{"formula": "amorphous In-Zn oxide (In:Zn = 1:3)", "case": "O atom (bonded to 4 Zn; 3.46 Å from the defect) at an O vacancy holding one H (charge -1; as H on metal; the missing O was bonded to 1 In and 3 Zn; nearest metals Zn at 1.9 Å, Zn at 2.1 Å, Zn at 2.1 Å, In at 2.2 Å and Zn at 3.1 Å)", "xc": "HSE06 on r²SCAN geometries", "remark": "such values missed their lab check; a learned potential made the glass; it may ionize in a larger cell; metals trap two of the electrons, and in HSE06 such forms are almost never as stable as charge +1", "quadrupole coupling C_Q of ¹⁷O [MHz]": -3.55}
{"formula": "the gas-phase dissociation TeH(NHtBu)⁺ → TeH⁺ + NHtBu", "xc": "ωB97M-V//ωB97X-D3(BJ)", "remark": "not checked against measurements; the ion is at best metastable", "dissociation energy at 0 K [eV]": 3.45}
{"formula": "orthorhombic ZrSi2 (zirconium silicide)", "sg": "#63", "case": "S bound to the Si vacancy, the lowest of the inequivalent Si sites", "xc": "PBEsol on rescaled r²SCAN geometries", "remark": "not checked against measurements; includes the vacancy's move to another kind of site", "log10 of the vacancies per host atom needed to trap half of the S (100 °C)": -52.2, "log10 of the vacancies per host atom needed to trap half of the S (400 °C)": -29.0, "log10 of the vacancies per host atom needed to trap half of the S (800 °C)": -18.2}
{"formula": "monoclinic (P21/c) Hf0.75Zr0.25O2 with Al on 6.25% of the cation sites and compensating vacancies on 1.56% of the O sites", "case": "stress-free, one quasi-random Hf23Zr7Al2O63 cell", "xc": "HSE06 on r²SCAN+rVV10 geometries", "remark": "not checked against measurements", "energy relative to the polar Pca21 phase [meV per formula unit]": -65.9}